[r2SCAN] Sn3La5 in P63/mcm, hexagonal: magnetisation = 0.12 T, spin polarisation at Fermi level = 63 %
[r2SCAN] SnGaCu in R-3m, rhombohedral: states at the Fermi level = 0.33 per eV per atom
[r2SCAN] FePd2Te2 in Ibam: field gradient Vzz (Fe) = -9.33 ×10²¹ V/m², field gradient's asymmetry (Fe) = 0.10, field gradient Vzz (Pd) = -4.35 ×10²¹ V/m², field gradient's asymmetry (Pd) = 0.43, quadrupole coupling size (Pd) = 69.3 MHz, highest NQR line (Pd) = 20.1 MHz
[r2SCAN] Pd5Au2Zn2 in C2/m: formation energy = -0.3 eV/atom
[r2SCAN] K2CuMnS4 in Fddd: electrons per atom (filled shells, K 3p) = 6.0, band centre from the valence band top (filled shells, K 3p) = -13.65 eV, electrons per atom (filled shells, Cu 3d) = 9.6, band centre from the valence band top (filled shells, Cu 3d) = -2.41 eV, electrons per atom (filled shells, Mn 3d) = 5.4, band centre from the valence band top (filled shells, Mn 3d) = -3.15 eV
[r²SCAN+U] MnAcGeO5 in C2/c, monoclinic: distance to the next valence band of its spin = 0.00 eV
[r²SCAN+rVV10] C12H34Cl2N4O2P2Pt in P-1, triclinic: elastic constant (C24) = 0.7 GPa, elastic constant (C25) = 0.5 GPa, elastic constant (C26) = 2.9 GPa, elastic constant (C34) = 0.6 GPa, elastic constant (C35) = -1.1 GPa, elastic constant (C36) = -0.4 GPa
[r2SCAN] SnCu5La12 in Immm, orthorhombic: electrons per atom (filled shells, La 5d) = 2.3, band centre from the Fermi level (filled shells, La 5d) = -1.31 eV, electrons per atom (filled shells, La 4f) = 0.1, band centre from the Fermi level (filled shells, La 4f) = -1.14 eV, electrons per atom (filled shells, Cu 3d) = 9.6, band centre from the Fermi level (filled shells, Cu 3d) = -3.31 eV